Computed values

r²SCAN+rVV10 predicts that SnO monolayer contacted by TiS2 has a unrelaxed work of separation of 0.247 J/m², a spacing of 3.41 Å, a work function of the contact of 5.97 eV and a change of vacuum level on adding the sheet of -0.572 eV.
r²SCAN+rVV10 predicts that Bi2Te3 monolayer contacted by Sb (0001) has a unrelaxed work of separation of 0.406 J/m², a spacing of 2.56 Å, a work function of the contact of 4.39 eV and a change of vacuum level on adding the sheet of -0.0129 eV.
r²SCAN+rVV10 predicts that GaSe monolayer contacted by Ag (110) has a unrelaxed work of separation of 0.535 J/m², a spacing of 2.60 Å, a work function of the contact of 4.14 eV and a change of vacuum level on adding the sheet of -0.262 eV.
r²SCAN+rVV10 predicts that GaTe monolayer contacted by RhTe2 has a unrelaxed work of separation of 0.285 J/m², a spacing of 3.47 Å, a work function of the contact of 5.19 eV and a change of vacuum level on adding the sheet of -0.658 eV.
r²SCAN+rVV10 gives WSi2N4 monolayer contacted by Co (0001) a unrelaxed work of separation of 0.467 J/m², a spacing of 3.11 Å, a work function of the contact of 5.01 eV and a change of vacuum level on adding the sheet of -1.15 eV.
r²SCAN+rVV10 predicts that WSe2 monolayer contacted by NbSe2 has a unrelaxed work of separation of 0.310 J/m², a spacing of 3.42 Å, a work function of the contact of 5.80 eV and a change of vacuum level on adding the sheet of -0.473 eV.
r²SCAN+rVV10 predicts that monolayer PdSe2 on Sb(0001) has a unrelaxed work of separation of 0.308 J/m², a spacing of 2.98 Å, a work function of the contact of 4.42 eV and a change of vacuum level on adding the sheet of 0.151 eV.
r²SCAN+rVV10 predicts that GaS monolayer contacted by NbS2 has a unrelaxed work of separation of 0.255 J/m², a spacing of 3.33 Å, a work function of the contact of 6.26 eV and a change of vacuum level on adding the sheet of -0.317 eV.